Computed values

We ran DFT (r2SCAN) on the Co<sub>Hg</sub> defect in stannite Cu<sub>2</sub>HgSnS<sub>4</sub> (site fraction 1/4) and found that its lattice constant a is 5.527 Å, its c-axis length is 10.90 Å, its average distance from the impurity site to the 4 nearest atoms is 2.322 Å and its per-atom volume change ΔV/V<sub>0</sub> is -2.429 %.

We ran rVV10 on the N<sub>S</sub> defect (site 1 of 2) in 4Hb-TaS<sub>2</sub> (site fraction 1/24) and found that its DOS near E<sub>F</sub> (about ±0.4 eV) is 0.550 states/eV per atom.

When a (0001) film of FeCo4 (about 8 Å thick ({111} on the underlying cubic axes), with Mn for the outermost Co) is calculated with rev-vdW-DF2+SOC, the net magnetic moment μ is 2.2 Bohr magnetons per atom.

We ran DFT (r2SCAN) on the (001) surface of Ti<sub>4</sub>C<sub>2</sub>O in C2/m (film 13.9 angstroms in thickness) and found that its electron work function is 4.5 eV.

When the (110) surface of FePt<sub>4</sub>Ni<sub>4</sub> in I4/mmm (film 11.1 angstroms in thickness) is calculated with DFT (PBEsol), the DOS near E<sub>F</sub> (about ±0.2 eV) is 1.064 states/eV per atom, the degree of spin polarisation around E<sub>F</sub> is -39.76 % and the largest local magnetic moment (spin contribution) is 2.980 Bohr magnetons.

We ran DFT (PBEsol) on the He<sub>i</sub> (q = 0) defect in Pd<sub>3</sub>SbO<sub>8</sub> in R-3m (24-atom supercell) and found that its DOS near E<sub>F</sub> (about ±0.4 eV) is 0.491 states/eV per atom.

We ran PET-MAD-S 1.6 (machine-learned potential) on the Si<sub>C</sub> defect in Ta<sub>3</sub>Al<sub>2</sub>C in P4<sub>1</sub>32 (site fraction 1/4) and found that its ΔE<sub>sub</sub> is 2.8 eV.

When the (010) surface of LaCoAl in C2/m (film 4.4 angstroms in thickness) is calculated with DFT (r2SCAN), the electron work function is 2.1 eV.